First-principles data

- tetragonal ScInN2 (P4/mmm, No. 123), S incorporated on the N sublattice (next to 2 In and 4 Sc), substituted fraction x = 1/16: GGA-PBE (remark: doubtful: the moment doesn't fit the electron count, so bands are partly filled on this k-mesh) net spin magnetisation per cell 0.532 μB, largest single-site spin moment (m_max) 0.027 μB